Calculated properties

Crystal; Symmetry; Method; Result
Ba3CuPaS6 (barium copper protactinium sulfide); No. 9; r²SCAN+rVV10; "number of 5p electrons per barium atom in filled states 6.0; barycentre of the filled part of the Ba 5p band referenced to the valence band edge Ev -12.40 eV; number of 3d electrons per copper atom in filled states 9.8; barycentre of the filled part of the Cu 3d band referenced to the valence band edge Ev -1.43 eV; number of 6d electrons per protactinium atom in filled states 2.9; number of 5f electrons per protactinium atom in filled states 1.7"
Ac2CuSbS5; Cmc21; DFT (r2SCAN); "number of 3d electrons per copper atom in filled states 9.7; barycentre of the filled part of the Cu 3d band referenced to the valence band edge Ev -1.57 eV; number of 6d electrons per actinium atom in filled states 1.8; number of 5f electrons per actinium atom in filled states 0.4; barycentre of the filled part of the Ac 5f band referenced to the valence band edge Ev -2.78 eV; number of 5s electrons per antimony atom in filled states 1.9"
CsPuSF2; No. 63; DFT (r2SCAN); "number of 5p electrons per cesium atom in filled states 5.9; band center ε_5p − EF of occupied Cs states -8.93 eV; number of 6d electrons per plutonium atom in filled states 1.4; band center ε_6d − EF of occupied Pu states -4.29 eV; number of 5f electrons per plutonium atom in filled states 5.2; band center ε_5f − EF of occupied Pu states -1.22 eV"
RbCe2AgSe4 (rubidium cerium silver selenide); No. 63; r²SCAN+rVV10; "number of 4p electrons per rubidium atom in filled states 6.0; barycentre of the filled part of the Rb 4p band referenced to the valence band edge Ev -11.24 eV; number of 4d electrons per silver atom in filled states 9.8; barycentre of the filled part of the Ag 4d band referenced to the valence band edge Ev -4.50 eV; number of 5d electrons per cerium atom in filled states 1.8; number of 4f electrons per cerium atom in filled states 1.2"